DFT results

Calculations on the bismuth indium sulfide BiInS3 (P2_1/m) with r2SCAN yield an atomic volume of 25.7 Å^3/atom.
With vdW-DF3-opt2, we obtain for YAu2Si2 (I4/mmm) an atomic volume of 18.4 Å^3/atom.
With SevenNet-0 (machine-learned potential), we obtain for the calcium rhodium cobalt boride Ca2Rh3Co2B4 (Fmmm) (remark: without LO-TO splitting) a top zone-centre optical mode of 613 cm-1.
With HSEsol, we obtain for AlSb (F-43m) (-1% biaxial strain in the (111) plane) a computed direct band gap of 2.194 eV. As measured, unstrained AlSb (F-43m) has a smallest direct gap of 2.22 eV (300 K, optical).